rev-vdW-DF2//r2SCAN+rVV10 run on otherwise H-covered GaN(0001), reaction CH3* + H* → CH4(g) (recombinative desorption) at two neighbouring top atoms (Al-CH3 and Ga-H), H on three top atoms in four, 1.05 nm² cell (remark: r2SCAN+rVV10 missed its lab check on barriers) finished: activation energy E_a = 2.03 eV
harmonic transition-state theory on optB88-vdW//rev-vdW-DF2 run on reaction Rh(hfac)* + O* → Rh(CF3C(O)CC(CF3)O)* + OH* on Rh(211), hfac: hexafluoroacetylacetonate (remark: the same calculation in rev-vdW-DF2 missed its lab check on barriers) finished: log10(k_f/s⁻¹) at 200 °C, per site at unit coverages = -7.0, log10(k_f/s⁻¹) at 300 °C, per site at unit coverages = -3.5, log10(k_f/s⁻¹) at 400 °C, per site at unit coverages = -1.0, log10 of the reverse rate constant in s⁻¹ at 300 °C, per site at unit coverages = -4.7
HSE06 on r2SCAN geometries run on amorphous In-Ga-Zn-O (In:Ga:Zn = 4:2:3), O atom (bonded to 1 In, 1 Ga and 2 Zn; 2.70 Å from the defect) at interstitial H (charge -1; as H on metal; nearest metals In at 1.8 Å, In at 2.2 Å, Zn at 2.4 Å, In at 2.5 Å and In at 3.1 Å) (remark: such values missed their lab check; a learned potential made the glass; usually not the lowest form at this charge) finished: ¹⁷O quadrupolar coupling constant C_Q = -2.24 MHz
rev-vdW-DF2 run on NH3 adsorbed on Al/Rh-terminated RhAl(110) finished: nearest-neighbour N_ads–Rh_surf distance = 2.24 angstrom, N–H bond length in the adsorbate = 1.02 angstrom
binary-encounter-Bethe (BEB) theory on Hartree-Fock orbitals with an ωB97M-V threshold run on gaseous SnCl(NH2)2, name: diamidochlorotin (remark: not checked against measurements) finished: Maxwell-averaged electron ionisation rate coefficient ⟨σv⟩ at T_e = 2 eV = 4e-16 m³/s, Maxwell-averaged electron ionisation rate coefficient ⟨σv⟩ at T_e = 3 eV = 2.9e-15 m³/s, Maxwell-averaged electron ionisation rate coefficient ⟨σv⟩ at T_e = 5 eV = 1.8e-14 m³/s, Maxwell-averaged electron ionisation rate coefficient ⟨σv⟩ at T_e = 10 eV = 8.7e-14 m³/s
CCSD(T) with measured sublimation enthalpies and rev-vdW-DF2's formation energy of the solid run on the reaction Ru(Me-amd)2(CO)2(g) + 6 Al(C2H5)3(g) → RuAl6(s) + 2 CH3CHNCH3(g) + 13 C2H4(g) + 6 C2H6(g) + 2 CO(g) + 2 NH3(g), Me-amd: N,N'-dimethylacetamidinate finished: ΔH(298 K) of reaction = 3.56 eV
DFT-PBEsol run on MnP-type NiSi [Pnma] (remark: not checked against measurements) finished: e-ph coupling constant = 0.210, transport electron-phonon coupling constant λ_tr along a = 0.262, λ_tr along the b axis = 0.260, λ_tr along the c axis = 0.204, logarithmic average phonon frequency ω_log = 23.9 meV
r2SCAN+rVV10//rev-vdW-DF2 run on reaction Ru(C2H5)Cp(CO)2* → Ru(C2H4)Cp(CO)2* + H* on Ru(0001) precovered with 5.0 C2H5 per nm², surface cell area 1.59 nm² (remark: the same calculation in rev-vdW-DF2 missed its lab check on clean surfaces' barriers; the layer rearranges into a higher form than its reference, and a lower one may exist; the search may have missed a lower arrangement of the layer) finished: intrinsic activation energy of the surface step, from the adsorbed reactant = 1.13 eV, transition-state energy relative to the gas-phase reactant = -0.48 eV
hybrid DFT (HSE06) run on low quartz (silica), Mg_Si–P_Si complex, charge 0, spin 1/2, about C1 symmetry, nucleus: Si with 4 O at 1.60 to 1.65 Å, 1.65 Å from the atom with the most spin (remark: HSE06, which gave the structure, may spread the hole too far) finished: spin density integrated over the atom's Voronoi cell = -0.005 electrons, net s-electron spin within the atom's projector augmented-wave sphere = -0.004 electrons, PAW-sphere p spin population of the atom = -0.008 electrons, atomic d spin population ρ_d (PAW sphere) = 0.002 electrons
transition-state theory with Eckart tunneling on r2SCAN-D4//ωB97X-D3(BJ) run on gas-phase silylation Mo(CH2CHCH2)Cp(CO)2 + Si2H6 → Mo(SiH3)Cp(CO)2 + SiH3CH2CHCH2 (remark: not checked against measurements) finished: log10 rate constant (cm3 molecule-1 s-1, 100 °C, high-P limit) = -41.9, log10 rate constant (cm3 molecule-1 s-1, 200 °C, high-P limit) = -36.3, log10 rate constant (cm3 molecule-1 s-1, 300 °C, high-P limit) = -32.6, log10 rate constant (cm3 molecule-1 s-1, 400 °C, high-P limit) = -30.0
DFT (r2SCAN) run on amorphous In-Ga-Zn oxide (In:Ga:Zn = 2:1:1), Ga atom (bonded to 5 O; to 6 O without the defect; 4.00 Å from the defect) at an O vacancy holding one H (charge -1; as H on metal; the missing O was bonded to 4 In; nearest metals In at 1.9 Å, In at 2.4 Å, In at 2.7 Å, In at 2.9 Å and In at 3.5 Å) (remark: such values missed their lab check; a learned potential made the glass; it may ionize in a larger cell; metals trap two of the electrons, and in HSE06 such forms are almost never as stable as charge +1; the sign means little, as η is near 1) finished: ⁷¹Ga quadrupole coupling C_Q (eQV_zz/h) = -7.2 MHz, asymmetry parameter η of the electric field gradient tensor = 0.91
hybrid DFT (HSE06) run on alpha-arsenic triselenide, F_i, chemical potentials referenced to the elemental phases (remark: a lower state may be missing; the guest may have taken a host atom's site; not checked against measurements) finished: charge-state +3 formation energy (E_F at the VB maximum) = -2.29 eV
r2SCAN+rVV10//rev-vdW-DF2 run on the reaction NH3* + F* → NH2* + HF* on Ru/Si-terminated CsCl-type RuSi(110) (remark: not checked against measurements) finished: reaction energy with each species adsorbed separately = 1.41 eV
r2SCAN+rVV10 run on Mg-for-Al substitution at the (21-30) 180° domain wall of wurtzite-structure AlN, IDB* wall with one kink per 2.5 unit cells, moving by kink propagation, q = -1, wall area per defect 82 Å² (remark: not checked against measurements) finished: clean-wall barrier for an equal wall area = 1.025 eV
r2SCAN+rVV10 run on InSb (indium antimonide), H_i finished: nearest-neighbour H–Sb distance, charge state +1 = 1.76 angstrom
LAK on r2SCAN geometries run on InGaZnO4 in a low-density amorphous state at 5.24 g/cm³, O atom (neighbours Ga at 1.82 Å (which has 3 O), Zn at 1.92 Å (4 O), In at 2.24 Å (6 O); 1.96 Å from the defect) at an O vacancy (charge +1; the missing O was bonded to 1 Ga and 2 Zn; nearest metals Ga at 1.5 Å, Zn at 1.8 Å, Zn at 2.1 Å, Zn at 3.4 Å and Ga at 3.6 Å) (remark: a learned potential made the glass; this form is never the stable one in HSE06) finished: s-channel spin population in the atom's projector augmented-wave sphere = 0.006 electrons, atomic p spin population (PAW sphere) = 0.069 electrons
DFT (r2SCAN) run on wurtzite AlN with Hf on 6.25% of the cation sites and compensating vacancies on 2.08% of the cation sites, (0001) film at 0% biaxial strain, one quasi-random Al44Hf3N48 cell, single domain (remark: the same calculation in r2SCAN+rVV10 missed its lab check) finished: d33,f along the film normal = 5.01 pm/V
DD-PBE0 on HSE06 geometries run on diamond cubic Si [Fd-3m], interstitial Fe next to interstitial H, charge +2, spin 3/2, about Cs symmetry, nucleus: Si with 4 Si at 2.34 to 2.36 Å, 4.79 Å from the atom with the most spin, mean of 2 alike finished: spin density integrated over the atom's Voronoi cell = 0.018 electrons
B3LYP-D4/C-PCM with no outer waters run on aqueous [CrF(OH)3(H2O)2]⁻, octahedral, quartet finished: O-H bond distance (most positive H) = 0.971 angstrom, zero-point vibrational energy (ZPVE) = 233.7 kJ/mol, coordination number of the Cr center = 6
PBEsol ΔSCF on r2SCAN+rVV10 geometries run on bare C54-phase TiSi2(001), surface Ti atom (bonded to H and 8 Si, and to B of the adsorbate; level with the adsorbate-free surface's top heavy atom) beside reacted B2H6 (rearranged), adsorbed at an areal density of 0.64/nm² (remark: its lab check passed, but had no case like this; the thin slab distorts; the surface is metastable, as it has a lower form; other products may be lower) finished: Ti 2p3/2 binding energy shift relative to the substrate peak = 0.54 eV
DFT (LDA) run on anatase TiO2 co-doped with 1 In and 1 V on Ti sites per 8 formula units, relaxed to zero stress, lowest-energy configuration sampled (remark: the same calculation in r2SCAN+rVV10 missed its lab check; these methods wrongly put other TiO2 phases below rutile) finished: total energy with respect to the rutile phase = 6.2 meV per formula unit
RPBE//r2SCAN+rVV10 run on bare W(110) slab, reaction HfI4 → HfI3* + I*, 1.13 nm² supercell (remark: not checked against measurements; other bonds change too) finished: reaction energy before product desorption, relative to the separated reactants = -2.72 eV
r2SCAN+rVV10 run on wurtzite Al0.67Sc0.33N with Ti on 8.33% of the cation sites and C on 8.33% of the anion sites, stress-free, one quasi-random Al28Sc16Ti4C4N44 cell finished: cell volume normalised by the number of cation sites = 23.38 Å3, axial ratio c/a = 1.494, average internal cell parameter u, in units of c = 0.4032
HISS run on interstitial H near the interface of HfO2/SiO2 on Si0.75Ge0.25(001) strained to Si, 6.6 Å into the Si0.75Ge0.25 from interface 4, the lower (001) face of Si0.75Ge0.25 against SiO2, bonded to 2 Si at charge +1, bonded to 1 Si at charge -1, Fermi level at the VBM of Si0.75Ge0.25, against H2 molecules (remark: one site in one model; not checked against measurements) finished: formation energy, charge state +1 = 0.93 eV, formation energy, charge state 0 = 1.85 eV, formation energy, charge state -1 = 2.42 eV
DFT (r2SCAN) run on NbTe4 (niobium tetratelluride) [P4/mcc] (remark: without dispersion, so weakly bound layers or chains may lie too far apart) finished: unit-cell edge length a = 6.606 angstrom, c lattice constant = 6.945 angstrom; vs lab value: a = 6.499, c = 6.837 Å (subcell of superstructure)
r2SCAN+rVV10 run on one Pb atom on free-standing pristine monolayer 1T-PtSe2 (remark: not checked against measurements) finished: ΔE‡ for passage through the sheet, relative to the landing site = 2.66 eV, penetration barrier through the sheet from the most stable site = 2.91 eV
PBEsol on r2SCAN geometries run on TiN (titanium nitride) [Fm-3m], vacancy-assisted cobalt migration, Ti-site substitutional–vacancy pair, vacancy also on the Ti site (remark: not checked against measurements) finished: solute–vacancy binding energy (positive = attractive) = 0.05 eV
HSE06 on r2SCAN geometries run on β-Ga2O3 (C2/m) with Tl on 4.17% of the Ga sites (1.6×10²¹ cm⁻³), periodic array of neutral dopants, site beside 6 O, at the undoped r2SCAN lattice, site symmetry m, no spin-orbit coupling (remark: not checked against measurements; other states lie between the host-like edges) finished: calculated HOMO–LUMO gap of the doped supercell over the sampled k-points = 3.936 eV
DD-r2SCAN run on m-zirconia, Hg_Zr, spin-polarized, total moment 1 μB at charge state -3 and 0 μB at charge state -4 (remark: one charge is never the lowest (negative U); it has rearranged away from the named sites; the host also self-traps holes; such barriers missed their lab check, and real ones can be far lower) finished: Marcus-theory energy barrier to hole capture, initial charge -4 = 1.22 eV
r2SCAN+rVV10 run on polar Pca2₁ HfO2 containing Al on 6.25% of cation sites together with compensating O-site vacancies on 1.56% of O sites, (001) film, -2% epitaxial strain, one Hf30Al2O63 SQS supercell finished: density = 10.429 g/cm³, effective IR-active phonon frequency = 308 cm^-1
LAK on r2SCAN geometries run on amorphous oxide of In and Ga in the atomic ratio 2:1, H atom (of a hydroxyl; nearest O at 0.979 and 2.02 Å; its O has Ga at 1.83 Å (which has 4 O), In at 2.16 Å (6 O)) at interstitial H (charge -1; as a hydroxyl; nearest metals Ga at 2.3 Å, In at 2.6 Å, Ga at 2.7 Å, In at 3.0 Å and Ga at 3.5 Å) (remark: such values missed their lab check, which had only other elements; a learned potential made the glass; it may ionize in a larger cell; metals trap two of the electrons, and in HSE06 such forms are almost never as stable as charge +1; includes a lasting rearrangement of the glass) finished: ²H quadrupolar coupling constant (C_Q) = 0.252 MHz, asymmetry parameter η of the electric field gradient tensor = 0.06
DFT (r2SCAN) run on amorphous oxide of In and Ga in the atomic ratio 1:1, O atom (bonded to 3 In and 1 Ga; to 3 In without the defect; 3.60 Å from the defect) at an O vacancy (charge 0; the missing O was bonded to 1 In and 2 Ga; nearest metals Ga at 1.6 Å, In at 2.2 Å, Ga at 3.1 Å, Ga at 3.7 Å and In at 3.8 Å) (remark: such values missed their lab check; a learned potential made the glass) finished: ¹⁷O quadrupolar coupling constant C_Q = -4.12 MHz, asymmetry parameter η of the electric field gradient tensor = 0.45